PET-MAD-S 1.6 (machine-learned potential) run on Ge2Sb2Te5 [Cm], (010) surface, 6.1 Å film finished: surface energy γ = 0.08 J/m²
PBE+D3(BJ) run on Bi₂Sb₂Se₃Te₃ [Pm], sheet, 1 layer finished: formation energy per atom = -0.16 eV/atom
LDA run on VS2 [P63/mmc], neutral F interstitial, 24-atom cell finished: N(E) within ~0.4 eV of E_F = 0.535 states/eV per atom, spin polarization around the Fermi energy = -5.81 %, total magnetization of the cell = 2.243 μ_B, maximum spin magnetic moment on a single atom = 0.622 μ_B
PBE+D3(BJ) run on NbWS₄ (niobium tungsten sulfide) [Cm] finished: N(E) within ~0.2 eV of E_F = 0.449 states/eV per atom
GGA-PBE run on beta-ZrSi (1 1 0) surface, 10.5 Å film finished: work function Φ = 2.72 eV
GGA-PBEsol run on LuF3 [P-3m1], (10-10) surface, 10.1 Å film finished: mean NN distance = 2.192 Å, film thickness (nucleus to nucleus) = 8.910 Å, closest atom–atom distance = 2.134 Å
PBEsol+U run on anti-CdI2-type Ti₂O (101̄0) surface, 12.9 Å film finished: work function Φ = 3.76 eV
GGA-PBEsol run on LiAg₃O₂ (lithium silver oxide) [Ibam] finished: calculated widest gap in the density of states around E_F = 0.819 eV, calculated HOMO-LUMO gap = 0.819 eV
LDA run on VMoS₄ (vanadium molybdenum sulfide) [P1̄] finished: calculated energy gap = 0.00 eV
HSE06@PBE run on Ga₆TeS₅, sheet (remark: doubtful) finished: VBM depth below vacuum = 6.68 eV
HSE run on GeSb₂Se₄ [R3m], sheet, 1 layer finished: calculated energy gap = 0.30 eV
GGA-PBE run on GeSiCSn [R3m], (11-20) surface, 3.8 Å film finished: electron affinity = 4.02 eV
LDA run on HfSSe [P-3m1], Ge substituting for Hf (next to 6 S), 1 in 8 finished: calculated HOMO-LUMO gap = 0.000 eV
GGA-PBE run on HgZn₄Te₅ (mercury zinc telluride) [Cm], neutral antisite Hg on the Te sublattice (site 1 of 5), 30-atom cell finished: average outward displacement of the defect's nearest neighbors = 0.071 Å, maximum host-atom displacement Δr_max = 0.142 Å
GGA-PBEsol run on Cu₃Al₂ intermetallic, (001) film, about 10 Å thick ({103} on the underlying tetragonal axes), with Co for the outermost Al (remark: doubtful) finished: N(E) within ~0.2 eV of E_F = 0.789 states/eV per atom
MACE-MPA-0 (machine-learned potential) run on Al₂AsSb [P3m1], neutral As self-interstitial, 48-atom cell, from the pure elements finished: ΔE_f = 2.05 eV